Calculated properties

formula & symmetry & system & method & remark & ¹⁷⁷Hf HFC principal value A$_{ii}$ (lowest in magnitude) [MHz] & ¹⁷⁷Hf principal hyperfine coupling constant (middle by magnitude) [MHz] & ¹⁷⁷Hf A-tensor eigenvalue of largest magnitude [MHz] \\
\hline
monoclinic HfO$_2$ & P2$_1$/c, No. 14 & Ru at an interstitial site (Ru$_{\mathrm{i}}$), charge -1, spin 1/2, about C1 symmetry, nucleus: Hf with 7 O at 2.11 to 2.29 Å and 1 Ru at 2.72 Å, 2.72 Å from the atom with the most spin & HSE06 & hardly checked against measurements for such a metal; this charge is never the stable one; the isotropic part lacks core polarization & -6.33 & -6.60 & -7.93 \\